First-principles data

Sc2SiP (Cmcm, No. 63)
functional: r2SCAN
C_abs/V of a small sphere in water (400–700 nm): 12 μm²/μm³
C_abs/V of a small sphere in water (700–1350 nm): 5.7 μm²/μm³